DFT results

According to DFT (r2SCAN), a pair made of interstitial H and a Mg dopant on an Al site in sapphire (aluminum oxide) (charge state 0) has a Bader partial charge q on one oxygen atom lying 1.4 Å from the defect center of -1.55 e, a Bader partial charge q on one oxygen atom lying 1.6 Å from the defect center of -1.64 e, a mean QTAIM charge q(O) of 2 atoms 2.1 Å from the centre of the defect of -1.65 e, a mean QTAIM charge q(Al) of 2 atoms 2.5 Å from the centre of the defect of 2.51 e, a Bader partial charge q on one oxygen atom lying 2.5 Å from the defect center of -1.66 e and a Bader partial charge q on one oxygen atom lying 2.6 Å from the defect center of -1.67 e.

At the binary-encounter-Bethe (BEB) theory on Hartree-Fock orbitals with an ωB97M-V threshold level, gaseous PbI2 (name: lead diiodide) (remark: not checked against measurements; too low, as an outer core shell is left out) shows a total ionization cross section at an incident electron energy of 70 eV of 14.8 Å², a total ionization cross section at an incident electron energy of 100 eV of 13.3 Å², a total ionization cross section at an incident electron energy of 200 eV of 9.42 Å², a total ionization cross section at an incident electron energy of 500 eV of 5.06 Å² and a total ionization cross section at an incident electron energy of 1000 eV of 2.96 Å².

At the r²SCAN with HSE06 band edges + a polaron self-interaction correction level, a B dopant on a Ga site in ordered Ga0.125Al0.875N (Cm) (alloy with ordered site occupancies) (remark: may be too deep; a charge may not be stable; the host's gap may be too narrow) shows a (0/+) CTL above the VBM of 0.08 eV and a (0/+) CTL below the CBM of 5.15 eV.

According to DD-RSH-CAM, an Y dopant on a Pb site in tetragonal PTO (P4mm) (remark: a further charge may be stable; this method missed its lab check) has a max. stable charge state q of 1 e and a lower limit of the stable charge states of 0.00 e.

At the DFT (r2SCAN) level, an ordered alloy with Ga on 1 of 6 Al sites in AlN (P63mc) (wurtzite structure, neutral Al5GaN6 cell of symmetry P31m, in shear on (10-10) along [-12-10], other stresses relaxed) shows a shear force per unit deformed area at 1.4% shear strain of 1.86 GPa, a shear force per unit deformed area at 3.5% shear strain of 4.59 GPa, a shear force per unit deformed area at 7% shear strain of 8.91 GPa, a shear force per unit deformed area at 10.5% shear strain of 12.8 GPa, a shear force per unit deformed area at 14% shear strain of 16.0 GPa and a shear force per unit deformed area at 17.5% shear strain of 18.4 GPa.

At the DFT (r2SCAN) level, an Al dopant on a Si site in beta-silicon nitride (charge state -1) shows a Bader partial charge q on one nitrogen atom lying 3.4 Å from the defect center of -2.31 e.

According to DFT-PBEsol, Ca-Mo co-doped m-HfO2 (P21/c), 6.25 cat% Ca and 6.25 cat% Mo (unstressed, disorder represented by a single Hf28Ca2Mo2O64 quasirandom cell) (remark: not checked against measurements) has an ε∞ (mean) of 5.23.

According to DFT (r2SCAN), Cl at the Σ9 (111)/(-1-15)[1-10] asymmetric tilt grain boundary in fcc Cu (areal solute density 1.0 atoms/nm²) (remark: this method missed its lab check; a lower structure may exist) has a min. E_seg, E(most stable segregation site) − E(most stable site in bulk Cu) of -0.75 eV.

According to r²SCAN+rVV10, one H2 molecule in glassy phosphosilicate network of composition Si32P4O74 with 0.125 P atoms per Si (bottleneck in one glass cell, saddle-point geometry, ring composition 7 Si + 1 P + 8 O, center-to-nearest-atom distance 2.16 Å in the unperturbed host, shortest contact r(H···O) = 2.18 Å) (remark: the glass is a bond-switching model) has an ω_harm of the guest (highest mode, fixed host) of 4410 cm-1, a harmonic wavenumber ν̃ of the 2nd highest guest mode in a rigid glass matrix of 700 cm-1, a 3rd highest harmonic frequency of the guest (host atoms fixed) of 550 cm-1, a 4th highest harmonic frequency of the guest (host atoms fixed) of 360 cm-1 and a 5th highest harmonic frequency of the guest (host atoms fixed) of 330 cm-1.

According to DFT (r2SCAN), polar Pca2₁ ZrO2 containing Al on 6.25% of cation sites together with compensating O-site vacancies on 1.56% of O sites (on a (111) polar-phase template at +1% epitaxial strain, in its own energetically favored orientation, one Zr30Al2O63 quasirandom configuration) (remark: not checked against measurements) has an energy relative to the polar orthorhombic Pca2_1 film of 0.0 meV per formula unit.

At the transition-state theory on r²SCAN+rVV10 level, the reaction O-H* + RuO4 → O-RuO3(OH)* on amorphous Si2N2O slab bearing NH2 (1.7 nm⁻²), OH (3.4 nm⁻²) and NH (3.4 nm⁻²) (1.18 nm² supercell, gas pressure 10 Pa) (remark: this method missed its lab check on sticking probabilities; an electron probably moves on adsorption; its edge-sharing tetrahedra may be unusually reactive; one patch of a glass that a learned potential made; the product can fall back, so it assumes a further step that takes 1 s; the slab has a lower form) shows a log10 of the net rate per site in s⁻¹ at 150 °C, ignoring competing reactions of -15.2, a log10 of the net rate per site in s⁻¹ at 250 °C, ignoring competing reactions of -14.8, a log10 of the net rate per site in s⁻¹ at 350 °C, ignoring competing reactions of -14.5 and a log10 of the net rate per site in s⁻¹ at 450 °C, ignoring competing reactions of -14.3.

According to r²SCAN-D4/SMD//B3LYP-D4, Si(OH)3-H oxidation at the Si-H bond (oxidant: HO2⁻, solvent: water) (3 additional explicit water molecules, 1 M etchant, stepwise oxidation) (remark: this method missed its lab check; the change with temperature is unreliable) has a log10 k (Eyring, per bond, k in s⁻¹, 80 °C, 1 M etchant) of 8.6.

According to r²SCAN+rVV10//rev-vdW-DF2, solid W(C10H9)(allyl)(CO)2 (C10H9 has SMILES Cc1cc2cccc[c-]2c1) (molecular crystal, space group P21/c, Z = 4 in the primitive cell, hypothetical structure based on the Mo analogue) (remark: the same calculation in rev-vdW-DF2 missed its lab check on differences between like compounds) has an electronic sublimation energy (no vibrational corrections) of 121.6 kJ/mol and a heat of sublimation at 298 K (approximated as static energy − 2RT) of 116.7 kJ/mol.

According to r²SCAN+rVV10, wz-GaN with Ti and compensating vacancies on 12.5% and 4.17% of the cation lattice sites, respectively (cell relaxed to zero stress, single Ga40Ti6N48 SQS, all units switched together via the layered hexagonal phase) has a V‡ per cation site of 22.04 Å³, a c/a ratio at the saddle point of 1.387 and a calculated band gap (at the transition state) of 1.80 eV.

According to rev-vdW-DF2 on r²SCAN+rVV10 geometries, a lone F atom on a substrate-free monolayer of hexagonal BN with one vacant B site (at the landing position) has a size of the largest atomic moment that opposes the main one (in its PAW sphere) of 0.53 μB and a size of the largest atomic moment (in its PAW sphere) of 0.53 μB.

At the HSE06 (relaxed in HSE06) level, H interstitial in amorphous In-Ga-Zn-O (In:Ga:Zn = 4:1:1) (mean over samples, Fermi level at the conduction band minimum, against ½H2) (remark: a learned potential made the glass; not checked against measurements) shows a lowest defect formation energy over all sites, charge state +1 of -1.40 eV and a minimum formation energy across sites in the -1 charge state, excluding non-hydride configurations at -1 of 0.69 eV.

At the RPBE//rev-vdW-DF2 level, SiF3N(CH3)2(ads) → N(CH3)2(ads) + SiF3(ads) on hexagonal MoSi2(10-11) (Si termination) (remark: the saddle is mainly another motion than the bond's breaking; the reactant is unbound in this method, so this means little) shows an energy barrier for the surface reaction from the adsorbed initial state of 0.82 eV.

At the transition-state theory with Eckart tunneling on ωB97M-V//ωB97X-D3(BJ) level, the gas-phase reaction C6H5NH2 + cyclo[OSiH2OSiH2OSiH2] → C6H5NHSiH2OSiH2OSiH2OH (second reactant: a molecular model of a siloxane ring of three Si; surface modeled: silica) (remark: not checked against measurements) shows a log₁₀ of the second-order rate constant (cm³ molecule⁻¹ s⁻¹) in the infinite-pressure limit at 100 °C of -31.6, a log₁₀ of the second-order rate constant (cm³ molecule⁻¹ s⁻¹) in the infinite-pressure limit at 200 °C of -28.2, a log₁₀ of the second-order rate constant (cm³ molecule⁻¹ s⁻¹) in the infinite-pressure limit at 300 °C of -25.9 and a log₁₀ of the second-order rate constant (cm³ molecule⁻¹ s⁻¹) in the infinite-pressure limit at 400 °C of -24.3.

At the DFT (r2SCAN) level, B2 RuAl (Pm-3m) (remark: not checked against measurements) shows a relative Fermi surface area of closed hole-like pockets of 68 % and an open Fermi surface sheets as a percentage of total Fermi surface area of 32 %.

At the RPBE//rev-vdW-DF2 level, BH2 coadsorbed with acac on Ru(0001) (acac preadsorbed at 2.5 nm⁻²) (1.59 nm² cell, acac: acetylacetonate) (remark: the same calculation in rev-vdW-DF2 missed its lab check on clean surfaces) shows a ΔEf [BH3(g)/H2(g) reference] of -1.52 eV.

According to r²SCAN+rVV10, the etch step *NbOF + *F → NbOF2(g) (the Nb is an adatom, and takes F from the terrace) on Nb(110) whose terrace holds 7.3 F atoms per nm² (surface area of 1.23 nm² per cell) has a niobium-fluorine distance in the transition-state geometry, for the bond that forms of 2.65 Å, a Nb–F separation at the saddle point (shortest of 3 bonds broken in the reaction) of 2.10 Å, a Nb–F separation at the saddle point (longest of 3 bonds broken in the reaction) of 3.61 Å and a lower bound for the TS imaginary mode (magnitude) of 195 cm-1.

At the ωB97M-V//ωB97X-D3(BJ) level, the gas-phase electron-impact dissociative ionization IrF(NH2) + e⁻ → F⁺ + Ir(NH2) + 2e⁻ (remark: not checked against measurements; a ground state's spin is unsure) shows a 0 K thermochemical limit for the reaction of 22.11 eV.

According to RPBE on rescaled r²SCAN geometries, interstitial Ar diffusion in scandium trialuminide (Al3Sc) (Pm-3m) (in its equilibrium configuration Ar kicks out a host Al atom and occupies its site) (remark: not checked against measurements; the small cell strains the interstitial, raising its energy) has a migration barrier for 3D diffusion without ZPE correction of 1.91 eV and an activation energy for three-dimensional migration including r2SCAN zero-point energy of 1.92 eV.

At the RPBE + transition-state theory with r²SCAN vibrations level, Rh2Si (Pnma) (0.2 at.% excess Si) (remark: the same calculation in r2SCAN missed its lab check on diffusion in compounds; a lower path may exist) shows an Arrhenius activation energy of the b-axis net-transport diffusion coefficient (not the tracer one) of Si at 300 °C of 1.18 eV, a log10 of the mass-transport (non-tracer) diffusion coefficient of Si along the b axis in cm²/s at 100 °C of -22.6, a log10 of the mass-transport (non-tracer) diffusion coefficient of Si along the b axis in cm²/s at 300 °C of -17.0 and a log10 of the mass-transport (non-tracer) diffusion coefficient of Si along the b axis in cm²/s at 400 °C of -15.5.

According to PBEsol (partly with r²SCAN force constants) + T-matrix and Boltzmann transport, a Ta dopant on an In site in cubic indium(III) oxide (+2 charge state on the C2 indium site, excluding phonon scattering by free carriers) (remark: the same calculation in r2SCAN missed its lab check on dopants that give free carriers; the defect's scattering is probably a little low) has a critical defect density nc for a 10% loss of lattice thermal conductivity (LTC) at 300 K of 9.3e+19 cm^-3.

According to transition-state theory on ωB97M(2)//ωB97M-V, the gas-phase reaction AlHMe2 + HF → AlMe2F + H2 (remark: not checked against measurements; the reactants first form a complex; the barrier from the reactants' complex may be much higher) has a log10(k_obs/s⁻¹) under pseudo-first-order conditions, 100 Pa co-reactant, 200 °C of 6.5, a log10(k_obs/s⁻¹) under pseudo-first-order conditions, 100 Pa co-reactant, 300 °C of 5.9 and a log10(k_obs/s⁻¹) under pseudo-first-order conditions, 100 Pa co-reactant, 400 °C of 5.4.

According to r²SCAN + Boltzmann transport, 2H AlCu3 martensite (axes labelled so that a is shorter than b) (remark: this method missed its lab check) has an a-axis electron mean free path at 295 K, ρλ/ρph of 19.6 nm, an electron mean free path in the b direction at 295 K, as the ρλ product over the electron-phonon resistivity of 16.5 nm, an EMFP at 295 K, ∥ c (ρλ product / phonon-limited resistivity) of 15.4 nm, an a-axis electron mean free path at 295 K (current-weighted average) of 21.1 nm, a current-weighted average electronic mean free path in the b direction at 295 K of 19.1 nm and a current-weighted electron MFP along c at 295 K of 17.7 nm.

According to hybrid DFT (HSE06), a B dopant on a S site in wurtzite cadmium sulphide has a nearest-neighbor B-S distance (charge state +3) of 1.84 Å, a boron displacement from the lattice site in the +3 charge state of 2.74 Å, a nearest-neighbor B-S distance (charge state +1) of 1.83 Å, a boron displacement from the lattice site in the +1 charge state of 2.94 Å, a nearest-neighbor B-Cd distance (charge state -1) of 2.26 Å and a boron displacement from the lattice site in the -1 charge state of 0.06 Å.

According to LAK on r²SCAN geometries, an O atom (bonded to 3 Ga; 3.48 Å from the defect) at interstitial H (charge -1; as a hydroxyl; nearest metals Zn at 2.4 Å, Ga at 2.4 Å, Ga at 2.9 Å, Ga at 3.1 Å and Ga at 3.6 Å) in amorphous ternary oxide containing gallium and zinc in a mole ratio of 5 to 1 (remark: such values missed their lab check; a learned potential made the glass; metals trap two of the electrons, and in HSE06 such forms are almost never as stable as charge +1; includes a lasting rearrangement of the glass) has a C_Q (e²qQ/h) of ¹⁷O of 4.87 MHz.

At the DFT (r2SCAN) level, Si (Fd-3m) with Bi on 1.56% of the Si sites (7.7×10²⁰ cm⁻³) (periodic array of neutral dopants, at the undoped r2SCAN lattice, no spin-orbit coupling) (remark: not checked against measurements) shows a doped-to-undoped band velocity ratio at the Fermi surface, corrected for supercell band folding of 1, a fraction of spectral weight remaining in the unfolded band at the Fermi surface (FS) of 74 %, a relative Bi weight in the band's Fermi-surface states of 7.2 % and a projection of the pristine host band onto the atom the dopant replaces, at the Fermi surface of 1.6 %.

According to transition-state theory on rev-vdW-DF2//r²SCAN+rVV10, the reaction Si2H6(g) → SiH3* + SiH3* (dissociative adsorption) at the two atoms of one dimer (bare Si and bare Si) on hydrogen-covered Si0.75Ge0.25 (001) surface with 2×1 periodicity, apart from the reaction site, with in-plane lattice constrained to silicon (ε = −1.0%) (A = 2.36 nm² per surface cell) (remark: r2SCAN+rVV10 missed its lab check on barriers; one random arrangement of the alloy) has a common logarithm of the barrier-crossing frequency per free site, in s⁻¹, from the gas at 1 Torr and 400 °C of 0.8, a common logarithm of the barrier-crossing frequency per free site, in s⁻¹, from the gas at 1 Torr and 600 °C of 1.1, a common logarithm of the barrier-crossing frequency per free site, in s⁻¹, from the gas at 1 Torr and 800 °C of 1.4, a common logarithm of the barrier-crossing frequency per free site, in s⁻¹, from the gas at 1 Torr and 1000 °C of 1.6, a log10 k_ads→TS (k in s⁻¹) at 400 °C of 9.0 and a log10 k_ads→TS (k in s⁻¹) at 600 °C of 9.9.

According to PBEsol ΔSCF on r²SCAN+rVV10 geometries, a C atom (in C2H5; bonded to 2 H and C, and to Si of the surface) of reacted GaEt3 (split into C4H10Ga (on O) and C2H5 (on Si)) on amorphous SiO2 after drying, with 1.4 free OH/nm² and exposed, strained Si centers (θ = 0.69 nm⁻²) (remark: its lab check passed, but had no case like this; one small patch, and a learned potential made the glass; the surface is metastable, as it has a lower form; other products may be lower) has an EB(C 1s) (adsorbate-free surface E_vac = 0, calibrated to one experimental line) of 290.40 eV.